When the (111) face of CaF2-type NiSi2 (film thickness 18.7 Å) is calculated with LDA, the D(E) averaged from about 0.2 eV below to about 0.2 eV above EF is 0.314 states/eV per atom.